Computed values

formula & space group & case & method & remark & result \\
\hline
CdCa₃ & Pm3̄m & - & PBEsol+D3(BJ) & doubtful & mean Fermi velocity 2.485 10⁵ m/s \\
ErAgTe₂ & R3̄m & - & GGA-PBEsol & - & mean Fermi velocity 0.856 10⁵ m/s; spin polarisation near the Fermi level -81.62 %; largest spin moment on one atom 2.571 μB \\
Mg2ScZn & P4mm & - & HSE & doubtful & mean Fermi velocity 6.259 10⁵ m/s \\
1T-SiTe2 & P-3m1 & on the lattice of AsTe2 & GGA-PBEsol & doubtful & mean Fermi velocity 8.266 10⁵ m/s \\
IrCuHf₂ & Fm3̄m & - & WC & doubtful & mean Fermi velocity 3.972 10⁵ m/s \\
L12 PtPd3 & Pm-3m & -3% biaxial strain in the (001) plane, other dimensions held & GGA-PBEsol & doubtful & mean Fermi velocity 2.802 10⁵ m/s \\
In2AgZn & Pm & - & BEEF-vdW & doubtful & mean Fermi velocity 9.883 10⁵ m/s \\
NiCo₃ & Pm3̄m & under 6 GPa & LDA & doubtful & mean Fermi velocity 2.875 10⁵ m/s \\
ordered Ta₀.₅Nb₀.₅W & F4̄3m & lattice fixed to that of TaW₂Mo & LDA & doubtful & mean Fermi velocity 7.944 10⁵ m/s \\
ZrS & P4/nmm & +2% biaxial strain in the (001) plane & r²SCAN & doubtful & mean Fermi velocity 4.984 10⁵ m/s; energy relative to the unstrained cell 13.55 meV/atom \\
YZrInGa & P4mm & - & optB88-vdW & doubtful & mean Fermi velocity 2.871 10⁵ m/s \\
Hf2SiGe & Amm2 & on the lattice of Ti2SiGe & MN12-L & doubtful & mean Fermi velocity 5.122 10⁵ m/s \\
AlCu₂Ta & P4/mmm & lattice fixed to that of TaRh₂Al & HSE & doubtful & mean Fermi velocity 7.345 10⁵ m/s \\
Au₃Ni & I4/mmm & - & HSE & doubtful & mean Fermi velocity 9.098 10⁵ m/s \\
SnMg & Pm3̄m & - & rVV10 & doubtful & mean Fermi velocity 12.88 10⁵ m/s \\
ZnPt₂Ni & P4/mmm & lattice fixed to that of NiCu₂Zn & LAK & doubtful & mean Fermi velocity 5.301 10⁵ m/s \\
CuIrBa₂ & R3m & +0.75% equibiaxial strain in (0001) & r²SCAN & doubtful & mean Fermi velocity 2.694 10⁵ m/s \\
GaPdZr & P6̄m2 & lattice fixed to that of NbPdGa & r2SCAN+SOC & - & mean Fermi velocity 5.435 10⁵ m/s \\
Ti₂S & P3̄m1 & - & HSE & doubtful & mean Fermi velocity 2.742 10⁵ m/s \\
CsCl-type FeSi & - & -1% equibiaxial strain in (110) & GGA-PBEsol & - & mean Fermi velocity 1.661 10⁵ m/s; energy relative to the unstrained cell 2.894 meV/atom; mean in-plane stress, positive in tension -4.640 GPa \\
Cu2AgZn & Pm & - & LDA & doubtful & mean Fermi velocity 10.12 10⁵ m/s \\
WCo & Pm3̄m & - & LDA & not the ground state; doubtful & mean Fermi velocity 3.641 10⁵ m/s \\
RhTi₂ & I4/mmm & - & SG4 & - & mean Fermi velocity 4.058 10⁵ m/s \\
Mg2ZnNi & P4/mmm & - & TPSS & doubtful & mean Fermi velocity 7.674 10⁵ m/s \\